Calculated properties

When individual Zr atom on a free-standing 1H-MoSe2 membrane with a single-atom Mo vacancy is calculated with HSE06+rVV10 on r²SCAN+rVV10 geometries (remark: the same calculation in r2SCAN+rVV10 missed its lab check), the binding energy (at its deepest site, against the free atom, positive if bound) is 13.71 eV, the energy relative to the free atom (at the transition state for passing through) is -6.84 eV, the energy relative to an adatom on the pristine sheet (at its deepest site) is -11.14 eV and the energy relative to an adatom on the pristine sheet (at the transition state for passing through) is -4.27 eV.

When the Al_Mo–Cl_Mo defect pair in cubic Mo (Im-3m, cubic) (108-site supercell, r = 5.13 Å, lattice-site spacing 5.23 Å, no neighbours of the host in common) is calculated with r²SCAN (remark: this method missed its lab check on indium's pairs in Cu and Ag; may not be converged with the k-mesh), the binding energy (positive if they attract) is -0.012 eV.

We ran r²SCAN on the Cu-O pair (Cu on Ni's site and O off-centre on a vacant Ni site) in NiAl (Pm-3m) (CsCl type structure, 108-site supercell, 2.06 Å apart, on lattice sites 2.86 Å apart, sharing 4 host neighbours, O beside 4 Al) (remark: not checked against measurements; may include binding to the vacancy beside O) and found that its binding energy (positive if they attract) is 0.028 eV.

We ran r²SCAN+rVV10 on a single B atom on free-standing monolayer 1H-WS2 with two S vacancies, one per face, as close together as possible (remark: barely checked against measurements) and found that its binding energy (at its deepest site, against the free atom, positive if bound) is 5.42 eV and its energy relative to an adatom on the pristine sheet (at its deepest site) is -3.36 eV.

When single Nb atom on freestanding pristine monolayer 1T-SnS2 is calculated with RPBE on r²SCAN+rVV10 geometries (remark: the same calculation in r2SCAN+rVV10 missed its lab check; may not be converged; a lower state that displaces an atom of the sheet isn't counted), the binding energy (at its deepest site, against the free atom, positive if bound) is 5.13 eV.

When a single P atom on a pristine freestanding 1H-WSe2 monolayer is calculated with RPBE-D3(0) on r²SCAN+rVV10 geometries (remark: barely checked against measurements; a lower state that displaces an atom of the sheet isn't counted), the binding energy (at its deepest site, against the free atom, positive if bound) is 0.54 eV.

When the H-O pair (interstitial H and interstitial O) in Ru (P63/mmc) (96-site supercell) is calculated with PBEsol on rescaled r²SCAN geometries (remark: not checked against measurements), the binding energy (of the most stable configuration found, positive if they attract) is -0.004 eV.

We ran RPBE on rescaled r²SCAN geometries on the F-O pair (F off-centre on a vacant Si site and O off-centre on a vacant Ni site) in NiSi (Pnma) (MnP type structure, 96-site supercell, 4.93 Å apart, on lattice sites 3.75 Å apart, sharing no host neighbours, F beside 3 Ni, O beside 3 Si) (remark: not checked against measurements; may include binding to the vacancies beside the guests; the interaction reaches far, so further shells and periodic images may matter) and found that its binding energy (positive if they attract) is 0.091 eV.

We ran r²SCAN+rVV10 on one Pb atom on free-standing pristine monolayer 1H-MoSe2 (remark: this method missed its lab check) and found that its binding energy (at its deepest site, against the free atom, positive if bound) is 1.05 eV, its energy relative to the free atom (at the transition state for passing through) is 4.47 eV, its energy relative to bulk Pb (at its deepest site) is 2.05 eV and its energy relative to bulk Pb (at the transition state for passing through) is 7.57 eV.

We ran rev-vdW-DF2 on r²SCAN+rVV10 geometries on single Pb atom on freestanding 1H-MoS2 monolayer with two adjacent S column vacancies (four S atoms missing) (remark: the same calculation in r2SCAN+rVV10 missed its lab check) and found that its binding energy (at its deepest site, against the free atom, positive if bound) is 3.47 eV, its energy relative to the free atom (at the transition state for passing through) is 0.01 eV, its energy relative to an adatom on the pristine sheet (at its deepest site) is -2.31 eV and its energy relative to an adatom on the pristine sheet (at the transition state for passing through) is 1.17 eV.

We ran RPBE on rescaled r²SCAN geometries on a pair of substitutional nickel (replacing copper) and interstitial boron atoms in cubic Cu (Fm-3m, cubic) (108-site supercell, pair separation 1.84 Å, 4 common host neighbors, B coordinated by 5 Cu) (remark: not checked against measurements; the lone B has another site of nearly the same energy) and found that its binding energy (positive if they attract) is 0.441 eV.

We ran HSE06+rVV10 on r²SCAN+rVV10 geometries on single Ga atom on freestanding pristine monolayer 1T-SnS2 (remark: the same calculation in r2SCAN+rVV10 missed its lab check; a lower state that displaces an atom of the sheet isn't counted) and found that its binding energy (at its deepest site, against the free atom, positive if bound) is 2.21 eV.

We ran RPBE on rescaled r²SCAN geometries on a pair of substitutional titanium (replacing iridium) and interstitial hydrogen atoms in cubic Ir (Fm-3m, cubic) (supercell size: 108 sites) (remark: not checked against measurements) and found that its binding energy (of the most stable configuration found, positive if they attract) is 0.147 eV.

When one Cd atom on free-standing pristine monolayer 1T-TiS2 is calculated with r²SCAN+rVV10 (remark: this method missed its lab check), the binding energy (at its deepest site, against the free atom, positive if bound) is 0.66 eV, the energy relative to the free atom (at the transition state for passing through) is 2.48 eV, the energy relative to bulk Cd (at its deepest site) is 0.67 eV and the energy relative to bulk Cd (at the transition state for passing through) is 3.80 eV.

We ran r²SCAN+rVV10 on one Ta atom on free-standing pristine monolayer h-BN, at 4% biaxial tension (remark: this method missed its lab check) and found that its binding energy (at its deepest site, against the free atom, positive if bound) is 1.12 eV, its energy relative to the free atom (at the transition state for passing through) is 1.82 eV, its energy relative to bulk Ta (at its deepest site) is 7.18 eV and its energy relative to bulk Ta (at the transition state for passing through) is 10.13 eV.

When one cesium atom on an unsupported, defect-free monolayer of GaSe is calculated with r²SCAN+rVV10 (remark: this method missed its lab check), the binding energy (at its deepest site, against the free atom, positive if bound) is 1.33 eV and the energy relative to bulk Cs (at its deepest site) is -0.55 eV.

When one Pt atom on free-standing pristine monolayer 1H-WSe2, at 4% biaxial tension is calculated with RPBE on r²SCAN+rVV10 geometries (remark: the same calculation in r2SCAN+rVV10 missed its lab check), the binding energy (at its deepest site, against the free atom, positive if bound) is 1.82 eV.

We ran RPBE on r²SCAN+rVV10 geometries on one Pb atom on free-standing graphene with a six-atom hole (one ring) whose 6 rim atoms each carry one F (remark: the same calculation in r2SCAN+rVV10 missed its lab check; a lower state that displaces an atom of the sheet isn't counted) and found that its binding energy (at its deepest site, against the free atom, positive if bound) is 0.01 eV and its energy relative to an adatom on the pristine sheet (at its deepest site) is -0.04 eV.

When the interstitial N-N pair in cubic RuAl (Pm-3m, cubic) (CsCl-type host, 108-site supercell, N–N distance 4.24 Å, 1 host neighbour shared, environment of each N 2 Al + 4 Ru) is calculated with r²SCAN (remark: not checked against measurements), the binding energy (positive if they attract) is -0.054 eV.

When a single H atom on a pristine freestanding 1H-WS2 monolayer is calculated with r²SCAN+rVV10 (remark: barely checked against measurements), the binding energy (at its deepest site, against the free atom, positive if bound) is 0.46 eV and the energy relative to ½ H2 (at its deepest site) is 1.87 eV.

When one Re atom on free-standing monolayer 1H-MoS2 with two neighbouring empty S columns is calculated with RPBE on r²SCAN+rVV10 geometries (remark: the same calculation in r2SCAN+rVV10 missed its lab check; at its deepest site the atom has taken the place of one Mo, which it pushed off), the binding energy (at its deepest site, against the free atom, positive if bound) is 4.88 eV and the energy relative to an adatom on the pristine sheet (at its deepest site) is -3.91 eV.